ordered Li2Cd0.5Zn0.5In2Se2S3 in P21/m by r2SCAN+rVV10 => formation energy -1.01 eV per atom
Mn2FeRh4Sb in P4/mmm, (001) surface by r²SCAN => work function 4.25 eV
CdP2S2Ta3 in P-62m by r²SCAN => bulk modulus 100 GPa
H3Mg2P3Zn in C2 by HSE => theoretical least direct gap 2.60 eV, density 2.21 g/cm³, energy above competing phases 46 meV/atom